Computed values

Formula; Symmetry; Theory; Result
SrCa2ZnO4; Cmcm; r²SCAN; bulk modulus B 107 GPa
Fe4Rh5; I4/mmm; r²SCAN; "reflectance at 450 nm 67 %; reflectance at 550 nm 69 %; reflectance at 633 nm 66 %; reflectance at 650 nm 66 %"